DFT results

r2SCAN+rVV10 gives the reaction Cl* → Cl(g) (desorption of a radical) at a surface Si atom on otherwise H-covered 4H-SiC(11-20) (a neighbouring C bears H, 1.07 nm² cell) a length of the Si-Cl bond before it breaks of 2.10 Å.